First-principles data

- SnBrF3 [P4/nmm]: rev-vdW-DF2 energy relative to competing phases -3 meV atom⁻¹
- AcNbO3 [Imma]: GGA-PBEsol net magnetic moment μ 0.0 μB/atom
- LaScN2 [R-3m]: r²SCAN high-frequency dielectric constant 12.54
- tetragonal SrZnGeO₄ [I-4]: a calculation of effective masses (r2SCAN on HSE06's structure, without spin-orbit coupling) average effective mass of holes 6.58 m_0, electron density-of-states effective mass 0.39 m_0, lightest principal electron mass 0.39 m_0, m*_e along the heaviest axis 0.39 m_0, CB to CB+1 separation ΔE at the CBM k-point 3.10 eV, valence-band DOS effective mass 11.81 m_0